crystal, space group, case, functional, result
Cs2NiSbP, P2_1/m, -, r²SCAN, volume 34.0 Å³/atom
SrNi3O6, R3, -, r2SCAN+rVV10, volume 10.2 Å³/atom
sodium sulfite, P-3, compare: mixture, LDA against the same mixture, energy in LDA above the mixture of its competing phases 48 meV per atom
SrPt2Al4Sn, P4mm, -, PBE, net magnetic moment 0.00 μB/atom
CuZnVSe4, I-4, -, r2SCAN+rVV10, bulk modulus 40 GPa
BaPbF4, I4_1/amd, -, r²SCAN, net magnetic moment 0.00 μB/atom
Pt3CrO8, P2/m, -, r²SCAN, volume 10.5 Å³/atom
Sc2Th2Sn2O3, I4/mmm, -, r²SCAN, shear modulus 64 GPa; Young's modulus 161 GPa
Th3NiSi, Pmc2_1, -, r²SCAN, formation energy -0.42 eV/atom
lead manganese tungstate, R3m, -, r2SCAN+U, lesser of the donor's d share of the valence edge and the acceptor's d share of the conduction edge 49 %
CsKZrF6, P3m1, -, HSE06, calculated least direct gap 9.17 eV
CeZnSi, P6_3/mmc, -, PBE, volume 20.9 Å³/atom